Calculated properties

Hf8C5N3 in R-3m by DFT (r2SCAN) => real part of the dielectric constant at a wavelength of 633 nm 0.59, imaginary part of the dielectric function at 633 nm 4.4
Cu3 Li4 Mn1 O16 P4 in Pm by r²SCAN+U => volume 10.2 Å3/atom
ZnTi5N6 in C2/m by DFT (r2SCAN) => interband contribution to ε_2 at 3 eV 4.8, interband contribution to ε_2 at 5 eV 8.9
Ce1 K2 S4 Y1 in P2/m by r²SCAN+rVV10 => calculated energy gap 0.69 eV
Bi4 Pd2 Pt1 in R3̄m by DFT (r2SCAN) => Pd-site V_zz -3.82 ×10²¹ V/m², (V_xx − V_yy)/V_zz at the Pd site 0.00, magnitude of the Pd quadrupole coupling constant 61.0 MHz, highest Pd NQR frequency 18.3 MHz
H1 In1 Se2 in Pc by r²SCAN+rVV10 => mean energy of the filled selenium 4p states measured from the valence band edge -2.61 eV
Ba1 Ca2 Rh1 Sr1 in P4/mmm by DFT (r2SCAN) => interband contribution to ε_2 at 3 eV 7.2, interband contribution to ε_2 at 5 eV 1.6
C₁₂H₁₆O₂ in P2₁/c by r²SCAN+rVV10 => d_NN(C–H) 1.09 Å, d_NN(C–O) 1.22 Å, shortest C–C distance 1.51 Å
Ce2 Rb1 S6 Tl3 in C2/m by r²SCAN+rVV10 => ΔE_f -1.36 eV per atom
K4CdCl6 in R-3c by r²SCAN+rVV10 => B/G ratio 1.80, P-wave velocity V_P 3.79 km s⁻¹, transverse elastic wave velocity v_t 2.14 km s⁻¹, average elastic wave velocity v_m 2.38 km s⁻¹, Debye temperature θ_D 234 K, minimum phonon thermal conductivity 0.49 W/m·K
Nb5 Pt1 Ta2 in I4/mmm by DFT (r2SCAN) => Ta-site V_zz 16.5 ×10²¹ V/m², (V_xx − V_yy)/V_zz at the Ta site 0.00, magnitude of the Ta quadrupole coupling constant 1268 MHz, highest Ta NQR frequency 272 MHz
Ir2 Sn1 Ti2 in P4/mbm by DFT (r2SCAN) => reflectance dip wavelength 650 nm, reflectance at the dip 54 %